Calculated properties

Q: What does GGA-PBE give for the (100) surface of VCrPt4 (C2/m) (8.4 Å film) (remark: not the ground state)?
A: The density of states within about 0.2 eV of the Fermi level is 0.926 states/eV per atom, the spin polarisation near the Fermi level is 25.67 % and the largest spin moment on one atom is 3.062 μB.

Q: What does PET-OMat-S+D3(BJ) (machine-learned potential) give for orthorhombic HgCd2STe2 (Imm2)?
A: The shear modulus (Hill average) is 12.15 GPa, the Young's modulus (Hill average) is 33.41 GPa, the Poisson's ratio (Hill average) is 0.375, the longitudinal speed of sound in a polycrystal is 3.114 km/s, the transverse speed of sound in a polycrystal is 1.393 km/s and the elastic Debye temperature is 148.2 K.

Q: What does GGA-PBE give for cubic TaBaO3 (Pm-3m)?
A: The density of states within about 0.4 eV of the Fermi level is 0.230 states/eV per atom.

Q: What does PET-MAD-S 1.6 (machine-learned potential) give for the (100) face of orthorhombic HfSi2 (hafnium disilicide) (Fddd) (6.3 Å film)?
A: The surface energy is 2.05 J/m².

Task: estimate the PET-MAD-S 1.6 (machine-learned potential) result for a N-for-Se substitution (site 3 of 4) in monoclinic ordered Hf0.5Ti0.5Se2 (Pc) (1 in 16).
Answer: substitution energy 0.79 eV

Q: What does PET-OMat-S+D3(BJ) (machine-learned potential) give for a neutral missing Se atom (site 2 of 3) in trigonal ordered InSe0.75S0.25 (P3m1) (32-atom cell, from the pure elements)?
A: The formation energy is 2.32 eV.

Task: estimate the PBE+D3(BJ) result for a neutral missing Se atom in rhombohedral Ga4TeSeS2 (R3m) (32-atom cell).
Answer: mean outward shift of the defect site's first shell of neighbours -0.188 Å and largest shift of a host atom 0.194 Å

Q: What does PET-OMat-S (machine-learned potential) give for a Zn-for-Ag substitution (site 1 of 2) in epsilon-SnAg3 (1 in 24)?
A: The substitution energy is 0.14 eV.

Task: estimate the RPBE result for hexagonal GaHf (P-6m2).
Answer: density of states within about 0.2 eV of the Fermi level 1.043 states/eV per atom and mean Fermi velocity 3.957 10⁵ m/s

Q: What does Stillinger-Weber (force field) give for orthorhombic Cd3ZnSSeTe2 (Pmm2)?
A: The transverse speed of sound in a polycrystal is 2.183 km/s and the elastic Debye temperature is 237.0 K.

In the lab, the (110) surface of GaAs (F-43m) shows an electron affinity of 4.07 eV (single crystal, (110) face, photoelectric threshold minus gap).
Task: estimate the GGA-PBE result for the (110) surface of zinc-blende GaAs (F-43m) (16.3 Å film).
Answer: electron affinity 4.20 eV

Q: What does HSE give for a wurtzite aluminum phosphide(10-10) slab (P63mc) (16.7 Å film)?
A: The ionization energy is 6.15 eV.

Task: estimate the GGA-PBEsol result for a monoclinic Cr3Te4(110) slab (3.7 Å film).
Answer: density of states within about 0.2 eV of the Fermi level 0.458 states/eV per atom, spin polarisation near the Fermi level 99.97 % and largest spin moment on one atom 3.539 μB

Q: What does HSE give for a tetragonal AgLi4Cl5(100) slab (I4/mmm) (3.7 Å film)?
A: The calculated smallest direct gap is 4.786 eV.

Task: estimate the r²SCAN+D3(BJ) result for a neutral Se-on-Te antisite defect in trigonal PtSeTe (P3m1) (27-atom cell).
Answer: density of states within about 0.4 eV of the Fermi level 0.279 states/eV per atom

Q: What does GGA-PBE give for a trigonal GaInAsSb(11-20) slab (P3m1) (4.4 Å film)?
A: The mean distance to the nearest neighbour is 2.548 Å, the distance between the film's outermost nuclei is 3.193 Å and the shortest distance between two atoms is 2.442 Å.

Task: estimate the GGA-PBEsol result for AlGa3P2As2 (Pm).
Answer: formation energy -0.40 eV per atom

Q: What does r²SCAN+SOC give for an orthorhombic Sn4Pt(001) slab (Ccce) (9.6 Å film)?
A: The density of states within about 0.2 eV of the Fermi level is 0.483 states/eV per atom.

Task: estimate the GGA-PBEsol result for a tetragonal Ga2InP3(100) slab (I-4m2) (3.9 Å film).
Answer: surface energy 0.63 J/m²

Q: What does MACE-MPA-0 (machine-learned potential) give for a fcc technetium(001) slab (3.9 Å film)?
A: The surface energy is 2.67 J/m².

Task: estimate the GGA-PBEsol result for cubic AgLi3 (Fm-3m).
Answer: volume 16.4 Å³ per atom

Task: estimate the GGA-PBE result for the (001) surface of IrCoSi2 (P21) (9.3 Å film).
Answer: surface energy 1.49 J/m²

Q: What does GGA-PBE give for a trigonal MoGeC2(11-20) slab (P3m1) (6.4 Å film)?
A: The work function is 4.67 eV.

Q: What does GGA-PBEsol give for a PbFCl-type barium hydride chloride(100) slab (4.3 Å film)?
A: The calculated smallest direct gap is 3.983 eV.